Calculated properties

Formula; Space group; Case; Method; Remark; ΔE vs. lowest-energy terrace site [eV]
Cu; Fm-3m; Cl atom adsorption on the (111) surface, unreconstructed, with the B step (close-packed, with a triangular microfacet), on the vicinal (332) surface with terraces 11.7 Å wide, one Cl per 7.6 Å of step, with Cl in the terrace's middle, in an hcp hollow, bonded to 3 Cu of the terrace; r²SCAN+rVV10 on rescaled PBEsol geometries; not checked against measurements; 0.01
Ru; P6₃/mmc; H atom adsorption on the (0001) surface, unreconstructed, with the A step (close-packed, with a square microfacet), on the vicinal (01-19) surface with terraces 10.5 Å wide on average, between A and B steps in turn, one H per 8.1 Å of step, with H at the step, in an fcc hollow, bonded to 1 Ru of the step's edge and 2 Ru of the terrace; r²SCAN+rVV10 on rescaled PBEsol geometries; not checked against measurements; 0.06
Ni; Fm-3m; S atom adsorption on the (111) surface, unreconstructed, with the A step (close-packed, with a square microfacet), on the vicinal (557) surface with terraces 12.0 Å wide, one S per 7.3 Å of step, with S in the terrace's middle, in an hcp hollow, bonded to 3 Ni of the terrace; DFT-PBEsol; not checked against measurements; 0.09
Mo; Im-3m; adsorbed atomic C on the (110) surface, unreconstructed, with the step along [1-11], on the vicinal (5 4 -1) surface with terraces 11.5 Å wide, one C per 8.1 Å of step, with C at the step, bonded to 1 Mo of the step's edge, 1 Mo of the terrace and 2 Mo of the step's foot; r²SCAN+rVV10 on rescaled PBEsol geometries; not checked against measurements; 0.09